## AlN, Ru_Al defect, lowest formation energy configuration for each q
DFT-r2SCAN results
remark: not checked against measurements
lowest of the three principal elastic dipole components, charge +1, Fermi level pinned to the VBM (positive = lattice dilation): 3.2 eV
elastic dipole tensor, middle principal component, q = +1, EF at VBM, positive if the defect expands the lattice: 3.2 eV
highest elastic dipole principal value for the defect with charge +1, Fermi level at the top of the valence band (expansion positive): 8.0 eV

## Si, v_Si–Ga_Si, most stable configuration on the diffusion path
DFT-r2SCAN results
remark: this method missed its lab check
lowest of the three principal elastic dipole components, charge -1, Fermi level pinned to the VBM (positive = lattice dilation): -8.8 eV
elastic dipole tensor, middle principal component, q = -1, EF at VBM, positive if the defect expands the lattice: -2.8 eV
highest elastic dipole principal value for the defect with charge -1, Fermi level at the top of the valence band (expansion positive): -2.8 eV

## MgO (Fm-3m), interstitial As, in the lowest form on its migration path
DFT-HSE06 results
remark: not checked against measurements
lowest of the three principal elastic dipole components, charge -1, Fermi level pinned to the VBM (positive = lattice dilation): 37.5 eV
elastic dipole tensor, middle principal component, q = -1, EF at VBM, positive if the defect expands the lattice: 44.4 eV
highest elastic dipole principal value for the defect with charge -1, Fermi level at the top of the valence band (expansion positive): 44.4 eV

## bixbyite In2O3 (Ia-3, #206), H_i–C_O, lowest formation energy configuration for each q
DD-r2SCAN results
remark: not checked against measurements
lowest of the three principal elastic dipole components, charge -1, Fermi level pinned to the VBM (positive = lattice dilation): 7.7 eV
elastic dipole tensor, middle principal component, q = -1, EF at VBM, positive if the defect expands the lattice: 8.8 eV
highest elastic dipole principal value for the defect with charge -1, Fermi level at the top of the valence band (expansion positive): 10.0 eV

## zincblende Si0.5Ge0.5, Cd_Si defect, alloy with ordered site occupancies, energetically preferred defect structure taken separately for each charge
DFT-HSE06 results
remark: not checked against measurements
lowest of the three principal elastic dipole components, charge -1, Fermi level pinned to the VBM (positive = lattice dilation): 1.2 eV
elastic dipole tensor, middle principal component, q = -1, EF at VBM, positive if the defect expands the lattice: 8.7 eV
highest elastic dipole principal value for the defect with charge -1, Fermi level at the top of the valence band (expansion positive): 8.7 eV

## monoclinic HfO2 (P21/c), F on O's site next to interstitial N, in its lowest form at each charge
DFT-HSE06 results
remark: not checked against measurements
minimum principal component of the elastic dipole tensor for q = 0 (positive = expansive): 2.8 eV
intermediate principal elastic dipole component, charge 0 (sign convention: positive = expansive): 8.3 eV
maximum eigenvalue of the elastic dipole tensor Pij for q = 0 (positive = expansive): 10.4 eV

## alpha-quartz SiO2 (P3221), P on O's site, in its lowest form at each charge
DD-r2SCAN results
remark: not checked against measurements
lowest of the three principal elastic dipole components, charge -1, Fermi level pinned to the VBM (positive = lattice dilation): 2.0 eV
elastic dipole tensor, middle principal component, q = -1, EF at VBM, positive if the defect expands the lattice: 5.7 eV
highest elastic dipole principal value for the defect with charge -1, Fermi level at the top of the valence band (expansion positive): 12.9 eV

## Nb, v_Nb–Zn_Nb, most stable configuration on the diffusion path
RPBE results
remark: the same calculation in PBEsol missed its lab check
lowest principal value of the force dipole tensor (positive when it dilates the crystal): -12.4 eV
intermediate eigenvalue of the elastic dipole tensor (positive for lattice expansion): -12.4 eV
highest principal component of the elastic dipole tensor, P_max (positive for expansion of the host): -9.8 eV

## Ru, Y_Ru defect
DFT-PBEsol results
remark: this method missed its lab check
lowest principal value of the force dipole tensor (positive when it dilates the crystal): 17.7 eV
intermediate eigenvalue of the elastic dipole tensor (positive for lattice expansion): 17.7 eV
highest principal component of the elastic dipole tensor, P_max (positive for expansion of the host): 24.5 eV

## 4H-SiC, F_C–B_Si, lowest formation energy configuration for each q
DFT-HSE06 results
remark: not checked against measurements
lowest of the three principal elastic dipole components, charge +2, Fermi level pinned to the VBM (positive = lattice dilation): -11.2 eV
elastic dipole tensor, middle principal component, q = +2, EF at VBM, positive if the defect expands the lattice: -5.8 eV
highest elastic dipole principal value for the defect with charge +2, Fermi level at the top of the valence band (expansion positive): 6.6 eV

## monoclinic ZrO2, K_i defect, most stable configuration on the diffusion path
DFT-HSE06 results
remark: a rival form or path lies close; not checked against measurements
lowest of the three principal elastic dipole components, charge +1, Fermi level pinned to the VBM (positive = lattice dilation): 10.9 eV
elastic dipole tensor, middle principal component, q = +1, EF at VBM, positive if the defect expands the lattice: 21.0 eV
highest elastic dipole principal value for the defect with charge +1, Fermi level at the top of the valence band (expansion positive): 22.2 eV

## GaN, F_N–Al_Ga, lowest formation energy configuration for each q
DFT-r2SCAN results
remark: not checked against measurements
lowest of the three principal elastic dipole components, charge +2, Fermi level pinned to the VBM (positive = lattice dilation): 2.5 eV
elastic dipole tensor, middle principal component, q = +2, EF at VBM, positive if the defect expands the lattice: 9.0 eV
highest elastic dipole principal value for the defect with charge +2, Fermi level at the top of the valence band (expansion positive): 9.4 eV

## hcp Co (P63/mmc, #194), C_i defect, most stable configuration on the diffusion path
DFT-PBEsol results
remark: the same calculation in RPBE missed its lab check
lowest principal value of the force dipole tensor (positive when it dilates the crystal): 9.2 eV
intermediate eigenvalue of the elastic dipole tensor (positive for lattice expansion): 9.2 eV
highest principal component of the elastic dipole tensor, P_max (positive for expansion of the host): 9.5 eV

## argutite (GeO2), v_O–As_Ge, lowest formation energy configuration for each q
DFT-r2SCAN results
remark: the pair may not be bound; not checked against measurements
lowest of the three principal elastic dipole components, charge +3, Fermi level pinned to the VBM (positive = lattice dilation): 3.2 eV
elastic dipole tensor, middle principal component, q = +3, EF at VBM, positive if the defect expands the lattice: 6.7 eV
highest elastic dipole principal value for the defect with charge +3, Fermi level at the top of the valence band (expansion positive): 12.6 eV

## InGaZnO4 (P2/m), Se on O's site, with its cations ordered, in its lowest form at each charge
DD-r2SCAN results
remark: not checked against measurements
minimum principal component of the elastic dipole tensor for q = 0 (positive = expansive): 16.4 eV
intermediate principal elastic dipole component, charge 0 (sign convention: positive = expansive): 17.2 eV
maximum eigenvalue of the elastic dipole tensor Pij for q = 0 (positive = expansive): 26.2 eV

## Ge, O_Ge defect, lowest formation energy configuration for each q
DFT-HSE06 results
minimum principal component of the elastic dipole tensor for q = 0 (positive = expansive): -12.2 eV
intermediate principal elastic dipole component, charge 0 (sign convention: positive = expansive): -11.2 eV
maximum eigenvalue of the elastic dipole tensor Pij for q = 0 (positive = expansive): 3.8 eV

## beta-Si3N4, O_N–Mg_Si, lowest formation energy configuration for each q
DFT-r2SCAN results
remark: not checked against measurements
lowest of the three principal elastic dipole components, charge -1, Fermi level pinned to the VBM (positive = lattice dilation): 6.6 eV
elastic dipole tensor, middle principal component, q = -1, EF at VBM, positive if the defect expands the lattice: 13.4 eV
highest elastic dipole principal value for the defect with charge -1, Fermi level at the top of the valence band (expansion positive): 16.0 eV

## C (Fd-3m, #227), H_i–H_i, lowest formation energy configuration for each q
DFT-HSE06 results
minimum principal component of the elastic dipole tensor for q = 0 (positive = expansive): 13.3 eV
intermediate principal elastic dipole component, charge 0 (sign convention: positive = expansive): 13.3 eV
maximum eigenvalue of the elastic dipole tensor Pij for q = 0 (positive = expansive): 39.7 eV

## GaP, H_i–v_Ga, lowest formation energy configuration for each q
DD-r2SCAN results
remark: not checked against measurements
lowest of the three principal elastic dipole components, charge -1, Fermi level pinned to the VBM (positive = lattice dilation): -5.5 eV
elastic dipole tensor, middle principal component, q = -1, EF at VBM, positive if the defect expands the lattice: -1.9 eV
highest elastic dipole principal value for the defect with charge -1, Fermi level at the top of the valence band (expansion positive): 0.0 eV

## ordered Hf0.5Zr0.5O2 (Pc, #7), v_O defect, alloy with ordered site occupancies, energetically preferred defect structure taken separately for each charge
DFT-r2SCAN results
remark: the supercell may bias an open shell's anisotropy; not checked against measurements
lowest of the three principal elastic dipole components, charge +1, Fermi level pinned to the VBM (positive = lattice dilation): -4.1 eV
elastic dipole tensor, middle principal component, q = +1, EF at VBM, positive if the defect expands the lattice: -1.4 eV
highest elastic dipole principal value for the defect with charge +1, Fermi level at the top of the valence band (expansion positive): 1.2 eV

## cubic Sc2O3, H_i defect, most stable configuration on the diffusion path
DFT-PBEsol results
remark: not checked against measurements
lowest of the three principal elastic dipole components, charge +1, Fermi level pinned to the VBM (positive = lattice dilation): 0.6 eV
elastic dipole tensor, middle principal component, q = +1, EF at VBM, positive if the defect expands the lattice: 2.6 eV
highest elastic dipole principal value for the defect with charge +1, Fermi level at the top of the valence band (expansion positive): 4.9 eV

## monoclinic Ga2O3, Bi_Ga defect, lowest formation energy configuration for each q
DD-r2SCAN results
remark: not checked against measurements
minimum principal component of the elastic dipole tensor for q = 0 (positive = expansive): 18.7 eV
intermediate principal elastic dipole component, charge 0 (sign convention: positive = expansive): 19.3 eV
maximum eigenvalue of the elastic dipole tensor Pij for q = 0 (positive = expansive): 24.2 eV

## theta-Al2O3, Si_Al defect, lowest formation energy configuration for each q
DFT-HSE06 results
remark: not checked against measurements
lowest of the three principal elastic dipole components, charge -1, Fermi level pinned to the VBM (positive = lattice dilation): -3.6 eV
elastic dipole tensor, middle principal component, q = -1, EF at VBM, positive if the defect expands the lattice: 5.7 eV
highest elastic dipole principal value for the defect with charge -1, Fermi level at the top of the valence band (expansion positive): 12.2 eV

## BN (F-43m, #216), H_i–C_B, lowest formation energy configuration for each q
DD-r2SCAN results
remark: not checked against measurements
minimum principal component of the elastic dipole tensor for q = 0 (positive = expansive): -1.0 eV
intermediate principal elastic dipole component, charge 0 (sign convention: positive = expansive): -1.0 eV
maximum eigenvalue of the elastic dipole tensor Pij for q = 0 (positive = expansive): 38.9 eV